[PBE] MgSiO3 (magnesium metasilicate) (C2/m): bulk elastic modulus = 158 GPa; vs observed: MgSiO3 (perovskite): bulk modulus = 253 GPa (single-crystal and polycrystalline samples, Brillouin scattering)
[PBE+D3(BJ)] ReSTe (P63mc): bulk elastic modulus = 58 GPa
[PBEsol] cubic aluminum nitride (F-43m): bulk elastic modulus = 200 GPa; vs observed: AlN (P63mc): bulk modulus = 200 GPa
[PET-OMat-S (machine-learned potential)] CdMnSeTe (R3m) (remark: not the ground state): bulk elastic modulus = 40 GPa
[PET-OMat-S (machine-learned potential)] Fe2PtPd (P4/mmm): bulk elastic modulus = 162 GPa
[GFN1-xTB (tight binding)] ordered Si0.875Ge0.125 (P-43m): bulk elastic modulus = 82 GPa
[PET-OMAD-S (machine-learned potential)] Au6Ag (C2/m): bulk elastic modulus = 150 GPa
[MACE-MPA-0 (machine-learned potential)] TiSnGe4Si2O16 (Pmm2): bulk elastic modulus = 214 GPa
[PET-OMAD-S+D3(BJ) (machine-learned potential)] In2Al3GaSb2As4 (C2): bulk elastic modulus = 61 GPa
[PBE] Co2CdSi (P4/mmm): bulk elastic modulus = 157 GPa
[r2SCAN] ordered Si0.5Ge0.5 (Pmma): bulk elastic modulus = 84 GPa
[MACE-MPA-0 (machine-learned potential)] TiNbN2 (P-6m2): bulk elastic modulus = 326 GPa
[PBEsol] InGa2Al3P6 (P31m): bulk elastic modulus = 83 GPa
[PBE] ordered Rb0.5K0.5H (R-3m): bulk elastic modulus = 13 GPa
[PET-OMat-S (machine-learned potential)] ordered InSb0.75As0.25 (P-43m): bulk elastic modulus = 37 GPa
[PET-OMat-S (machine-learned potential)] MnCoNi2 (Pmmm): bulk elastic modulus = 157 GPa